Computed values

We ran r2SCAN+rVV10 on a freestanding ZrO2 membrane with (-111) faces and 5 cation layers, derived from the monoclinic P21/c polymorph (per face and per 44 Å² cell: 1 O exchanged, each for 2 F) (remark: not checked against measurements) and found that its surface stress f along the 6.76 Å cell axis (f > 0 for tension) is 2.93 N/m, its transverse surface stress (90° to the 6.76 Å cell axis, tensile > 0) is 3.19 N/m and its unsigned shear surface stress along the cell's 6.76 Å side is 0.46 N/m.